First-principles data

Calculations on wurtzite-structure GaN with 8.33% of its cation sites occupied by Sb (stress-free, one quasi-random Ga44Sb4N48 cell) with r²SCAN+rVV10 yield a mean qB(Ga) of 1.66 e, a mean qB(Sb) of 1.54 e and a mean qB(N) of -1.65 e.
Calculations on wurtzite GaN with Sb on 4.17% of the cation sites (stress-free, one quasi-random Ga46Sb2N48 cell) with r²SCAN+rVV10 yield a mean qB(Ga) of 1.66 e, a mean qB(Sb) of 1.54 e and a mean qB(N) of -1.66 e.
With r²SCAN+rVV10, we obtain for B4 Ga0.75Sc0.25N with 4.17% cation deficiency and 4.17% nitrogen deficiency in the form of charge-compensating vacancies (stress-free, one quasi-random Ga34Sc12N46 cell) a mean qB(Ga) of 1.63 e, a mean qB(Sc) of 1.90 e and a mean qB(N) of -1.70 e.
With r²SCAN+rVV10, we obtain for GaN with 8.33% cation-site Sc doping in the layered-hexagonal (h-BN-type) phase, layers held planar (clamped to the wurtzite phase's (0001) plane at +2% biaxial strain, one quasi-random Ga44Sc4N48 cell) a mean qB(Ga) of 1.70 e, a mean qB(Sc) of 1.90 e and a mean qB(N) of -1.72 e.
With r²SCAN+rVV10, we obtain for wurtzite GaN with Mg on 8.33% of the cation sites and Ti on 8.33% of the cation sites (stress-free, one quasi-random Ga40Mg4Ti4N48 cell) a mean qB(Ga) of 1.66 e, a mean qB(Mg) of 1.70 e, a mean qB(Ti) of 2.04 e and a mean qB(N) of -1.70 e.
With r²SCAN+rVV10, we obtain for antipolar orthorhombic (Pbca) Hf0.5Zr0.5O2 with Ga on 6.25% of the cation sites and compensating vacancies on 1.56% of the O sites (clamped to the polar phase's (001) plane at 0% biaxial strain, in its own lowest orientation, one quasi-random Hf15Zr15Ga2O63 cell) a mean qB(Ga) of 2.00 e, a mean qB(Hf) of 2.73 e, a mean qB(Zr) of 2.68 e and a mean qB(O) of -1.35 e.
With r²SCAN+rVV10, we obtain for layered hexagonal (held flat) GaN with Sc on 16.7% of the cation sites (clamped to the wurtzite phase's (0001) plane at +1% biaxial strain, one quasi-random Ga40Sc8N48 cell) a mean qB(Ga) of 1.69 e, a mean qB(Sc) of 1.89 e and a mean qB(N) of -1.73 e.
With r²SCAN+rVV10, we obtain for GaN with 4.17% cation-site B doping in the layered-hexagonal (h-BN-type) phase, layers held planar (clamped to the wurtzite phase's (0001) plane at +1% biaxial strain, one quasi-random Ga46B2N48 cell) a mean qB(Ga) of 1.70 e, a mean qB(B) of 2.28 e and a mean qB(N) of -1.72 e.